* Ti2CO2 [No. 119]: PBE+D3(BJ) cell parameter a 3.274 angstrom, c lattice constant 11.71 angstrom, density 3.697 g cm⁻³, average nearest-neighbor distance 1.880 angstrom, minimum first-shell distance around Ti 1.840 angstrom, maximum first-shell Ti–neighbour separation r_max 2.040 angstrom